Calculated properties

Compound	Case	Method	Remark	Adsorption energy of the intact molecule, negative when bound [eV]
W (110), bare	tetraisopropoxohafnium adsorbed on a full inhibitor layer of acetylacetone (enol) (bound by Hacac → C5H7O2* + ½ H2; 2.7 per nm²), 1.48 nm² cell	rev-vdW-DF2//r²SCAN+rVV10	not checked against measurements	-0.75
NH2/NH-terminated amorphous Si3N4 (4.3 NH2/nm², 4.3 NH/nm²)	SnCl4 adsorbed, 1.16 nm² cell	r²SCAN+rVV10	not checked against measurements; one patch of a glass that a learned potential made; the slab has a lower form	-1.61